## Rh(C2H4)2* on Al/Rh-terminated RhAl(110)
rev-vdW-DF2 results
remark: this method missed its lab check
formation energy relative to Rh(s), CH4(g) and H2(g): 3.23 eV

## HCO on Rh(111)
optB88-vdW//rev-vdW-DF2 results
remark: the same calculation in rev-vdW-DF2 missed its lab check; some starts fell apart, so it may be short-lived
formation energy relative to CH4(g), H2O(g) and H2(g): 1.18 eV